Simulation summary

an isolated pair of neutral Fe and Tl atoms (lowest electronic state found, spin-unrestricted) was studied in scalar-relativistic CCSD(T) (remark: unlike r2SCAN's), where its net number of unpaired electrons at 1.3 Å equals 5.
Within RPBE//rev-vdW-DF2, SiBr2I* → SiBr2* + I* on C49 TiSi2(021) (Si-terminated, a < c < b setting) (remark: the surface itself rearranges; a bond is so stretched that an adsorbate may be little more than its pieces; a lower path, on which other bonds change too, may exist; the barrier may be far too high, as the path may not begin at the reactant's lowest pose) is found to have an E_TS − E_IS, with the adsorbed reactant as initial state of 0.11 eV.
Ir(CO)* on Ir(111) was studied in r2SCAN+rVV10//rev-vdW-DF2 (remark: the same calculation in rev-vdW-DF2 missed its lab check), where its formation energy w.r.t. Ir(s) + CH4(g) + H2O(g) + H2(g) equals 2.50 eV.
Within PBE0-D3(BJ)//ωB97X-D3(BJ), the gas-phase dissociative electron attachment e⁻ + BH(OEt) → BH + OEt⁻ (remark: not checked against measurements) is found to have a 0 K thermochemical limit for the reaction of 3.79 eV.
gaseous Hf(NEtMe)3 (name: tris(ethylmethylamido)hafnium) was studied in ωB97M-V//ωB97X-D3(BJ), where its cation relaxation energy (E_rearranged − E_neutral geometry) equals -0.51 eV.
a free-standing (-101) film of 4 cation layers cut from monoclinic (P21/c) HfO2 (bare) was studied in r2SCAN+rVV10 (remark: not checked against measurements; the film left that phase as it relaxed, and what it became depends on the search), where its ⟨M–O⟩ bond length of 2-coordinated surface O atoms equals 2.00 Å, its Bader partial charge averaged over surface oxygen atoms bridging 2 cations equals -1.29 e, its ⟨M–O⟩ bond length of 3-coordinated surface O atoms equals 2.10 Å and its Bader partial charge averaged over surface oxygen atoms bridging 3 cations equals -1.29 e.
An O atom (bonded to 2 In and 2 Zn; 3.62 Å from the defect) at interstitial H (charge +1; as a hydroxyl; nearest metals Zn at 2.3 Å, In at 2.6 Å, In at 2.7 Å, In at 2.8 Å and In at 2.9 Å) in amorphous 5:1:3 indium-gallium-zinc oxide was studied in HSE06 on r2SCAN geometries (remark: such values missed their lab check; a learned potential made the glass), where its ¹⁷O QCC (C_Q) equals 2.47 MHz.
Within CCSD(T)//PBE0-D3(BJ), the gas-phase reaction Pb(OMe)4 → PbH(OMe)3 + HCHO (remark: not checked against measurements) is found to have a ΔH‡_298K for a single step of 190.2 kJ mol⁻¹.
TiF2Cl2 → TiF2Cl + Cl (gas phase) was studied in r2SCAN-D4//ωB97X-D3(BJ) (remark: not checked against measurements), where its bond dissociation energy at 0 K equals 4.28 eV.
Within rev-vdW-DF2, AlH2(CH2CHCH2) adsorbed on Al/Ir-terminated IrAl(110) (remark: this method missed its lab check on binding energies; a bond is so stretched that an adsorbate may be little more than its pieces) is found to have a ΔG of adsorption at 200 °C and a pressure of 10 Pa, harmonic adsorbate model of -2.41 eV, a ΔG of adsorption at 300 °C and a pressure of 10 Pa, harmonic adsorbate model of -2.15 eV and a ΔG of adsorption at 400 °C and a pressure of 10 Pa, harmonic adsorbate model of -1.89 eV.
A surface Ru atom (bonded to 6 Al and 4 Ru, and to Ti and I of the adsorbate; 0.2 Å above the adsorbate-free surface's top heavy atom) beside intact adsorbed TiI4 on clean (110) surface of RuAl (adsorbed at an areal density of 1.00/nm²) was studied in RPBE ΔSCF on r2SCAN+rVV10 geometries (remark: its lab check passed, but had no case like this; partly dissociated, with a bond stretched by over 18%; its calibration, in a metal, may not carry over; at best metastable, as a reacted form is lower), where its Ru 3d5/2 binding energy (referenced to the Fermi level, calibrated to one measured line) equals 279.03 eV.
H abstraction from CH3CH2OH* by Me-amd* yielding CH3CH2O* and HMe-amd* on the (0001) surface of ruthenium (HMe-amd: N,N'-dimethylacetamidine, Me-amd: N,N'-dimethylacetamidinate) was studied in RPBE//rev-vdW-DF2 (remark: not checked against measurements), where its ΔE_rxn (species adsorbed separately) equals -0.11 eV.
Within ωB97M-V//ωB97X-D3(BJ), gaseous NiBr(NH2) (name: amidobromonickel) (remark: not checked against measurements; a ground state's spin is unsure; spin-contaminated) is found to have an IP_ad of 9.39 eV.
Within LAK on r2SCAN geometries, an O atom (bonded to 1 In, 1 Ga and 1 Zn; 3.94 Å from the defect) at an O vacancy holding two H (charge 0; as one H on metal and a hydroxyl; the missing O was bonded to 3 In; nearest metals In at 2.0 Å, In at 2.1 Å, In at 2.3 Å, Zn at 3.0 Å and Zn at 3.2 Å) in amorphous InGaZnO4 (remark: such values missed their lab check; a learned potential made the glass; it may ionize in a larger cell; includes a lasting rearrangement of the glass) is found to have a ¹⁷O QCC (C_Q) of 3.59 MHz.
Within RPBE on r2SCAN geometries, an additional molybdenum atom in the amorphous W50Si20N30 matrix (seeded in the largest open-volume sites and relaxed, site-averaged) (remark: the same calculation in r2SCAN missed its lab check; a learned potential made the glass; the glass settled further at some sites; some hops end in hardly any well; single hops understate the barrier to diffusion) is found to have a smallest single-jump activation barrier of 1.40 eV and a dissolution energy at the saddle point of the lowest-barrier hop, relative to bulk Mo of 1.85 eV.
A Cl atom (bonded to Mo, and to 2 Mo of the surface; one of 2 alike) of intact adsorbed MoCl5 on Mo(110), with half a layer of O in threefold hollows (2×1) (coverage 0.89 per nm²) was studied in r2SCAN on r2SCAN+rVV10 geometries (remark: partly dissociated, with a bond stretched by over 18%; at best metastable, as a reacted form is lower), where its initial-state Bader charge of Cl (no core hole) equals -0.59 e, its Bader charge on Cl in the core-hole state, including the charge of the hole equals -0.06 e, its screening electrons gained by the adsorbate with the core hole (Bader count, which overstates charge transfer) equals 0.60 and its initial-state Cl 2p3/2 CLS range over like atoms (max − min) equals 0.23 eV.
B3-type GaN with cation-site occupancies of 2.08% Li and 4.17% Zr (fully relaxed, single Ga45Zr2LiN48 SQS) was studied in r2SCAN+rVV10 (remark: not checked against measurements), where its relative energy (wurtzite phase = 0) equals 25.0 meV per formula unit.
Within HSE06 at r2SCAN's lattice, Bi on Si's site next to interstitial N in diamond cubic Si [Fd-3m] (charge 0, Cs symmetry, local vibrational mode: the 2nd highest of 3) is found to have a harmonic wavenumber for a supercell of 64 lattice sites with single-k-point sampling of 700 cm^-1.
An O atom (bonded to C and Ga) of gaseous isopropoxodimethylgallium (GaMe2(OiPr)) (isolated molecular species) was studied in HSE06 ΔSCF on r2SCAN+rVV10 geometries (remark: its lab check passed, but lacked some of these elements), where its O 1s XPS binding energy on the vacuum scale with single-line experimental calibration equals 536.39 eV and its O 1s chemical shift referenced to the oxygen atom bonded to 2 H in the free H2O molecule equals -3.51 eV.
an isolated neutral Na–W atom pair (in the lowest electronic state located) was studied in scalar-relativistic r2SCAN, where its E_HOMO at R = 0.25 Å equals -4.51 eV, its E_HOMO at R = 0.3 Å equals -4.91 eV, its E_HOMO at R = 0.35 Å equals -4.87 eV, its E_HOMO at R = 0.4 Å equals -4.91 eV, its E_HOMO at R = 0.45 Å equals -4.89 eV and its E_HOMO at R = 0.5 Å equals -4.83 eV.
Within B2GP-PLYP-D3(BJ)//ωB97X-D3(BJ), Br atom loss on electron ionization of gas-phase InOBr (giving the loosely bound complex InO⁺ and 2e⁻) (remark: not checked against measurements) is found to have a 0 K thermochemical limit for the reaction of 11.67 eV.
Substitutional potassium on the gallium site in GaAs (gallium(III) arsenide) was studied in DFT-HSE06 (remark: spin-orbit coupling matters here, and is left out; a charge may not be stable), where its transition level ε(-1/-2) measured from the VBM equals 0.73 eV and its transition level ε(-1/-2) measured down from the CBM equals 0.62 eV.
Within transition-state theory on optB88-vdW//r2SCAN+rVV10, methanesulfonic acid adsorbed on amorphous SiO2 with 4.1 OH per 100 Å² of surface (1.45 nm² supercell) (remark: not checked against measurements; one patch of a glass that a learned potential made; the slab has a lower form) is found to have an E_a(molecular desorption, 250 °C) in the Arrhenius rate law of 1.27 eV, a log10 k_des (k_des in s⁻¹) for desorption of the intact molecule at 150 °C of 3.1, a log10 k_des (k_des in s⁻¹) for desorption of the intact molecule at 250 °C of 6.0, a log10 k_des (k_des in s⁻¹) for desorption of the intact molecule at 350 °C of 8.0 and a log10 k_des (k_des in s⁻¹) for desorption of the intact molecule at 450 °C of 9.3.
Within rev-vdW-DF2//r2SCAN+rVV10, hydrogen adatom on a free-standing MoSe2 monolayer (areal density of adsorbates: 0.66 nm⁻²) (remark: not checked against measurements) is found to have an adsorption energy, defined as E(adsorbate/surface) − E(surface) − E(free adsorbate) of -1.12 eV and an adsorption energy using one-half the total energy of free H2 as the zero of 1.31 eV.
gaseous InMeCl⁺ (singlet, cation of: chloro(methyl)indium) was studied in ωB97X-D3(BJ), where its ZPE equals 1.023 eV, its harmonic frequency of the softest vibrational mode equals 111 cm^-1 and its highest harmonic frequency ω_max equals 3202 cm^-1.
Within DFT-r2SCAN, D513 Ni2Al3(11-20) with one adsorbed F atom per cell (A = 135 Å² per surface cell) (remark: not checked against measurements) is found to have a share of surface-reflected electrons that conserve k∥ of 0.84 and an electron interband reflection coefficient of 0.21.
Within DFT-r2SCAN, oxygen vacancy (V_O) in amorphous gallium zinc oxide with Ga:Zn = 5:1 (E_F at CBM, ½O2 as reference state, 174-atom structure no. 6) (remark: a learned potential made the glass; not checked against measurements) is found to have a min. E_f over sites (charge state +2) of 3.15 eV and a min. E_f over sites (charge state 0) of 2.94 eV.
Within r2SCAN on HSE06 geometries, substitutional oxygen on the carbon site adjacent to substitutional oxygen on the carbon site in 4H-carborundum [P6_3mc, hexagonal] (4H polytype, charge -1, spin 1/2, on the hexagonal site of C and the hexagonal site of C, about C1 symmetry, nucleus: O with 3 Si at 1.74 to 1.93 Å, part of the defect, 3.97 Å from the atom with the most spin) is found to have a quadrupolar coupling constant χ of oxygen-17 of 6.80 MHz and an atomic spin population (Voronoi partitioning) of 0.005 electrons.
SiH4 on the fluorinated (001) surface of monoclinic ZrO2 carrying 7.5 bridging F atoms per nm² (molecularly adsorbed at 0.93 per nm²) was studied in r2SCAN+rVV10, where its shortest adsorbate–surface H–Zr distance equals 2.35 Å and its largest Δr(Si–H) upon adsorption equals 0.011 Å.
Within r2SCAN+rVV10, the reaction OH* + BuNH2 → C4H10N* + H2O (BuNH2 = butylamine) on amorphous Al2O3 with 7.2 OH per 100 Å² of surface (1.11 nm² supercell) (remark: not checked against measurements; one patch of a glass that a learned potential made; the slab has a lower form) is found to have an energy change of reaction from isolated reactants to adsorbed products of -0.31 eV, a ΔE, separated reactants → separated products of 0.50 eV, an E(separated products) − E(separated reactants), with the surface annealed of 0.32 eV and a by-product desorption energy of 0.81 eV.
An H atom (of a hydroxyl; nearest O at 1.023 and 1.48 Å; its O has Zn at 1.99 Å (which has 4 O), In at 2.20 Å (6 O), In at 2.27 Å (6 O)) at interstitial H (charge -1; as a hydroxyl; nearest metals Zn at 2.0 Å, In at 2.4 Å, In at 2.7 Å, In at 2.7 Å and In at 3.0 Å) in amorphous In-Zn oxide (In:Zn = 1:1) was studied in LAK on r2SCAN geometries (remark: such values missed their lab check, which had only other elements; a learned potential made the glass; metals trap two of the electrons, and in HSE06 such forms are almost never as stable as charge +1), where its ²H C_Q equals 0.137 MHz and its quadrupolar asymmetry parameter η_Q equals 0.22.
The band of the antisymmetric N-H stretch of weakly hydrogen-bonded NH2 bonded to Si (7 modes per cell) at the reacting site before the step N-H* + MoF6 → N-MoF5* + HF on β-Si3N4(0001) with 6.0 NH2 and 6.0 NH per nm² (1.5 nm² cell) was studied in r2SCAN+rVV10, where its mean bond distance of the stretching bonds equals 1.011 Å, its Cartesian interatomic force constant along the bond equals 41.8 eV/Å² and its H···N H-bond distance equals 2.24 Å.